DFT results

| crystal | space group | system | method | result |
|---|---|---|---|---|
| WAl₅ | No. 182 | point defect Pb_W, substitution level 1/8 | optB86b-vdW | average DOS within approximately ±0.4 eV of the Fermi level 0.306 states/eV per atom |
| Ti₅Mo₃ | No. 123 | - | DFT (PBEsol) | lowest optical-branch frequency at the BZ center (negative for an imaginary mode) -26.40 cm⁻¹ |
| PtZn₈ | No. 139 | - | r2SCAN meta-GGA | average DOS within approximately ±0.4 eV of the Fermi level 0.242 states/eV per atom |
| FeGa₃ (iron trigallide) | No. 136 | point defect Pb_Ga (2-fold site), doped with 8.33% lead | r²SCAN+rVV10 | calculated electronic gap between occupied and empty levels 0.000 eV |